First-principles data

r2SCAN predicts that LaPtAs (P6₃/mmc, no. 194) has a shear elastic modulus of 45 GPa and an elastic modulus of 118 GPa.

r2SCAN+rVV10 gives the (110) surface of Ba2O (P4/nmm) a work function of 2.14 eV.

r2SCAN+rVV10 gives Ag2In2SeS3 (C2) a calculated density of 5.15 g cm⁻³, an energy above the lowest-energy combination of other phases of 7 meV/atom and a cohesion energy of 3.48 eV per atom.

r2SCAN gives PtGeTe (P2₁3, no. 198) an incompressibility of 121 GPa.